Simulation summary

crystal & symmetry & system & functional & remark & result \\
\hline
NiWO$_{4}$ & P2/c & biaxially strained by +1% in the (001) plane & PBEsol+U & not the ground state & magnetic moment 0.33 μ_B/atom \\
AsAlNP & P2221 & - & r2SCAN & - & DOS near E$_{F}$ (about ±0.2 eV) 0.087 states/eV per atom \\
CdMg$_{6}$S$_{7}$ & R3m & - & SevenNet-0 (machine-learned potential) & - & volume per atom 23.5 Å^3/atom \\
Ta$_{2}$Si & P$\bar{3}$m1 & biaxially strained by -3% in the (10$\bar{1}$0) plane & MACE-MPA-0 (machine-learned potential) & - & volume per atom 16.7 Å^3/atom \\
MgYPdRh & F$\bar{4}$3m & lattice fixed to that of MgYPdAg & LDA & - & DOS near E$_{F}$ (about ±0.2 eV) 0.493 states/eV per atom; average electron speed at the Fermi level 4.732 10⁵ m/s \\
CsSrInCl$_{6}$ & P312 & - & vdW-DF3-opt2 & doubtful & harmonic mean of the directional hole effective masses 7.951 m0 \\
B19 VPt & Pmma & - & r2SCAN & - & bulk modulus B$_{0}$ 261 GPa \\
MoCo & P4/mmm & +2% equibiaxial strain in (001), other strain components zero & r2SCAN & without LO-TO splitting & top zone-centre optical mode 216 cm⁻¹ \\
PbB$_{2}$Se$_{2}$S$_{2}$ & C2 & - & LDA & doubtful & harmonic mean of the directional hole effective masses 0.901 m0 \\
W$_{2}$MoSi & P4$_{2}$/mmc & - & PET-OMAD-S (machine-learned potential) & - & bulk modulus B$_{0}$ 263 GPa \\
ordered La$_{3}$CuSi$_{0.5}$Ge$_{0.5}$Se$_{7}$ & P3 & uniaxial strain ∥ [1$\bar{1}$00]: -3.6%, transverse dimensions constant & r2SCAN0 & - & calculated smallest valence-to-conduction band gap at the same k-point 3.383 eV \\
ordered Sr$_{0.5}$Ca$_{0.5}$O & I4$_{1}$/amd & - & PBEsol+D3(BJ) & - & E$_{f}$ -3.16 eV per atom \\
Sr$_{5}$CdO$_{6}$ & C2/m & - & r2SCAN & - & conduction-band effective mass 0.38 m0 \\
ZrS$_{2}$ & R$\bar{3}$m & +1% equibiaxial strain in (0001), other strain components zero & r2SCAN+D3(BJ) & - & E$_{strained}$ − E$_{unstrained}$ 2.396 meV/atom; half-trace of the in-plane stress tensor (compression negative) 1.641 GPa \\
ordered In$_{0.2}$Ga$_{0.8}$P$_{0.4}$As$_{0.6}$ & R3m & - & PET-OMat-S (machine-learned potential) & - & volume per atom 23.7 Å^3/atom \\
Ni2Co3Pd & P-6m2 & -1.5% biaxial strain in the (11-20) plane, other dimensions held & r2SCAN+rVV10 & - & calculated bandgap energy 0.00 eV \\